First-principles data

We ran r2SCAN on pyrite-type PdSb2 and found that its hyperbolic bandwidth is 0.00 eV, its C* (CIE L*C*h) is 1, its L* is 84, its a* (+ red, − green) is 1, its b* color value (+ yellow, − blue) is 0.00 and its minimum ħω_p over polarizations is 2.92 eV.
When CuF2 (Pbca, #61) is calculated with r2SCAN, the theoretical density is 5.12 g/cm^3, the formation energy ΔEcp relative to the most competing phases is 13 meV/atom and the cohesive energy of the solid is 3.70 eV atom⁻¹. In the lab, CuF2 (P21/c) shows a density of 4.85 g/cm³ and a cohesive energy of 3.55 eV per atom (heats of formation).